According to r2SCAN+rVV10 + harmonic transition-state theory on rescaled rev-vdW-DF2 geometries and vibrations, outward oxygen transport at the (111)-oriented rhodium surface (14.2 O/nm² adlayer (8/cell), weakest-bound atom, 2.15–4.3 Å deep → subsurface ≤ 2.15 Å deep, most stable site of each range, rest on the surface) (remark: not checked against measurements; the slab may have a lower magnetic state) has a log₁₀ k (T = 200 °C, k in s⁻¹) of -1.2, a log₁₀ k (T = 300 °C, k in s⁻¹) of 1.3 and a log₁₀ k (T = 400 °C, k in s⁻¹) of 3.1.
According to RPBE + harmonic transition-state theory on rescaled rev-vdW-DF2 geometries and vibrations, inward diffusion of H at the Si-terminated MnP-type RhSi(011) surface (axes b < a < c, the most weakly bound atom of an adsorbed layer of 10.1 H atoms/nm² (8 per cell), with the others left on the surface, from its most stable site up to 2.15 Å deep to that 2.15 to 4.3 Å deep, no tunneling) (remark: not checked against measurements) has a log₁₀ k (T = 200 °C, k in s⁻¹) of 7.7, a log₁₀ k (T = 300 °C, k in s⁻¹) of 8.7 and a log₁₀ k (T = 400 °C, k in s⁻¹) of 9.4.
According to RPBE + harmonic transition-state theory on rescaled rev-vdW-DF2 geometries and vibrations, migration of the O atom deeper into IrSi at its Si-terminated (011) surface (lattice parameters ordered b < a < c, most weakly bound atom from the O adlayer of 10.2 atoms nm⁻² (8 per cell), remaining adatoms untouched on the surface, moving from its lowest-energy surface site down to its lowest-energy site at 0–2.15 Å depth) (remark: not checked against measurements; the layer reconstructs the surface, and other reconstructions may be lower; a whole plane shifted sideways, so it may depend on the slab's size; the highest saddle may be that of a move along the surface; the saddle leads to a state with a displaced host atom) has a log₁₀ k (T = 200 °C, k in s⁻¹) of -14.1, a log₁₀ k (T = 300 °C, k in s⁻¹) of -9.4 and a log₁₀ k (T = 400 °C, k in s⁻¹) of -6.0.
At the RPBE + harmonic transition-state theory on rescaled rev-vdW-DF2 geometries and vibrations level, inward diffusion of C at the Mo(100) surface (1.3 C atoms/nm², from its most stable site up to 2.15 Å deep to that 2.15 to 4.3 Å deep) (remark: the same calculation in rev-vdW-DF2 missed its lab check) shows a log₁₀ k (T = 200 °C, k in s⁻¹) of -7.8, a log₁₀ k (T = 300 °C, k in s⁻¹) of -4.1 and a log₁₀ k (T = 400 °C, k in s⁻¹) of -1.6.
At the r2SCAN+rVV10 + harmonic transition-state theory on rescaled rev-vdW-DF2 geometries and vibrations level, N diffusion in Ir toward the stepped (211) surface (N coverage 5.5 atoms/nm² (4 per cell), most weakly bound atom moving from its most stable subsurface site (depth ≤ 2.15 Å) to its most stable surface site, the rest staying adsorbed) (remark: not checked against measurements) shows a log₁₀ k (T = 200 °C, k in s⁻¹) of 9.1, a log₁₀ k (T = 300 °C, k in s⁻¹) of 9.8 and a log₁₀ k (T = 400 °C, k in s⁻¹) of 10.3.
At the rev-vdW-DF2 + harmonic transition-state theory level, outward diffusion of O at the Si/Ti-terminated TiSi(210) surface (axes b < c < a, 1.0 O atoms/nm², from its most stable site 2.15 to 4.3 Å deep to that up to 2.15 Å deep) (remark: not checked against measurements) shows a log₁₀ k (T = 200 °C, k in s⁻¹) of 8.6, a log₁₀ k (T = 300 °C, k in s⁻¹) of 9.4 and a log₁₀ k (T = 400 °C, k in s⁻¹) of 9.9.
According to BEEF-vdW + harmonic transition-state theory on rescaled rev-vdW-DF2 geometries and vibrations, the outward O diffusion step at the RuAl(110) surface terminated by Al and Ru (initial state: most stable subsurface site down to 2.15 Å, final state: most stable surface site, 1.3 O atoms nm⁻²) (remark: not checked against measurements; almost no barrier, so only a formal rate) has a log₁₀ k (T = 200 °C, k in s⁻¹) of 13.0, a log₁₀ k (T = 300 °C, k in s⁻¹) of 13.1 and a log₁₀ k (T = 400 °C, k in s⁻¹) of 13.1.
At the RPBE + harmonic transition-state theory on rescaled rev-vdW-DF2 geometries and vibrations level, inward transport of O at the Si-terminated C49-TiSi₂(021) surface (axes a < c < b, the most weakly bound atom of an adsorbed layer of 4.9 O atoms/nm² (4 per cell), with the others left on the surface, from its most stable site on the surface to that up to 2.37 Å deep) (remark: not checked against measurements; the real surface would probably be partly covered by its own adatoms) shows a log₁₀ k (T = 200 °C, k in s⁻¹) of -9.8, a log₁₀ k (T = 300 °C, k in s⁻¹) of -5.8 and a log₁₀ k (T = 400 °C, k in s⁻¹) of -3.0.